DFT results

With HSE06 with spin–orbit coupling, we obtain for electron transport in K2Na(NH2)3 (space group P42/m) a maximum power factor per unit relaxation time (PF/τ) at 300 K of 2.9 ×10¹⁰ W/(m K² s), a maximum power factor per unit relaxation time (PF/τ) at 600 K of 8.2 ×10¹⁰ W/(m K² s) and a maximum power factor per unit relaxation time (PF/τ) at 900 K of 15 ×10¹⁰ W/(m K² s).

Calculations on valence-band holes in Ca3ZnO4 (space group P4/mmm) with r2SCAN with spin–orbit coupling yield a maximum power factor per unit relaxation time (PF/τ) at 300 K of 41 ×10¹⁰ W/(m K² s), a maximum power factor per unit relaxation time (PF/τ) at 600 K of 67 ×10¹⁰ W/(m K² s) and a maximum power factor per unit relaxation time (PF/τ) at 900 K of 77 ×10¹⁰ W/(m K² s).

With r2SCAN with spin–orbit coupling, we obtain for electron transport in Bi4V2O11 (space group Cm) a maximum power factor per unit relaxation time (PF/τ) at 300 K of 3.4 ×10¹⁰ W/(m K² s), a maximum power factor per unit relaxation time (PF/τ) at 600 K of 9.2 ×10¹⁰ W/(m K² s) and a maximum power factor per unit relaxation time (PF/τ) at 900 K of 14 ×10¹⁰ W/(m K² s).

Calculations on valence-band holes in caesium tellurite (Cs2TeO3) (space group P321) with HSE06 with spin–orbit coupling yield a maximum power factor per unit relaxation time (PF/τ) at 300 K of 13 ×10¹⁰ W/(m K² s), a maximum power factor per unit relaxation time (PF/τ) at 600 K of 16 ×10¹⁰ W/(m K² s) and a maximum power factor per unit relaxation time (PF/τ) at 900 K of 15 ×10¹⁰ W/(m K² s).